V2CrC2 in Cmc21 | r²SCAN (remark: doubtful) | b 9.268 Å
In3GaTeS3 in Pm, Sn substituting for In (next to 1 In and 3 S), 16.7% Sn | r²SCAN | b 4.012 Å | lattice parameter c 11.16 Å | change in cell volume per atom -3.893 %
CsNa2Bi in Pmmn, Ge-for-Bi substitution (Ge_Bi), 25% Ge substitution | r²SCAN (remark: doubtful) | b 7.628 Å | lattice parameter c 7.811 Å
Bi2Sb2Ga2Te9, Sn substituting for Sb in a sheet, 1 in 4 | r²SCAN (remark: doubtful: the cells may differ in a second way, such as a distortion that only some of them made, so their differences needn't come from the stated change) | b 11.49 Å
CaV2O6 in C2/m, Sn-for-vanadium substitution (Sn_V), 1-in-6 replacement | r²SCAN | b 3.682 Å | lattice parameter c 7.241 Å | average distance from the dopant site to its 5 nearest neighbors 2.003 Å
Ge5Si in P21, In-for-Si substitution (In_Si), 1-in-4 replacement | r²SCAN (remark: doubtful: two programs disagree under PBEsol) | b 7.053 Å
alpha-V2O5 in Pmmn, H-for-O substitution (H_O) (1-fold site), 5% H substitution | r²SCAN (remark: doubtful) | b 11.55 Å | lattice parameter c 4.286 Å | mean dopant–nearest-neighbour distance 1.607 Å | change in cell volume per atom -1.284 %
NaHCN2 in Pbcm, P substituting for N (4-fold site), 6.25% P | PBEsol (remark: doubtful) | b 10.48 Å
Sb4Te3 in C2/m, Pb-for-Sb substitution (Pb_Sb) (site 4 of 4), 1-in-24 replacement | r2SCAN+D3(BJ) | b 4.282 Å | average distance from the dopant site to its 6 nearest neighbors 3.202 Å
SrCu2O3 in Cmmm, F-for-O substitution (F_O) (3-fold site), 16.7% F substitution | r²SCAN (remark: doubtful) | b 11.43 Å
Ag2HgSnS2Te2 in Fmm2, Au-for-Ag substitution (Au_Ag), 1-in-8 replacement | r²SCAN | b 8.821 Å | average distance from the dopant site to its 4 nearest neighbors 2.810 Å
RbBr2Cl in Cm | PBEsol | b 5.103 Å | calculated density 2.894 g cm⁻³ | avg. NN distance r_NN 2.666 Å | lattice angle β of the conventional cell 95.25 ° | min. internuclear distance 2.461 Å
Sn4Ge3Si5 in Pm, Mg-for-Sn substitution (Mg_Sn) (next to 2 Si and 2 Sn), 1-in-8 replacement | r²SCAN | b 4.038 Å | lattice parameter c 10.38 Å
ZnN6 in C2, C-for-N substitution (C_N) (site 6 of 8), 8.33% C substitution | HSE06 | b 5.826 Å | lattice parameter c 7.327 Å | mean dopant–nearest-neighbour distance 1.188 Å | change in cell volume per atom 0.813 %
Na2FeBr4 in Cmmm, Cl-for-Br substitution (Cl_Br) (5-fold site), 25% Cl substitution | HSE06 (remark: doubtful) | b 11.68 Å | lattice parameter c 3.967 Å
AuIn3SnSb in Pmm2, Bi-for-Sn substitution (Bi_Sn), 1-in-4 replacement | r²SCAN | b 4.634 Å | lattice parameter c 7.822 Å | average distance from the dopant site to its 8 nearest neighbors 3.243 Å | change in cell volume per atom 0.875 %